When the Ti-doped Σ5 (001) twist grain boundary of fcc Ir (substituting for Ir, 2.71 solute atoms per nm²) is calculated with r2SCAN meta-GGA, the min. Ti-Ir interatomic distance, d_min is 2.62 Å, the Bader charge on the titanium solute is 1.62 e and the increase in normal expansion over the pure, solute-free grain boundary is -0.01 Å.